Computed values

DFT-r2SCAN gives Ca2YNi9 (space group R-3m) a volume dependence of the magnetic moment, ∂ln m/∂ln V of 1.65 and a bulk modulus of 125 GPa.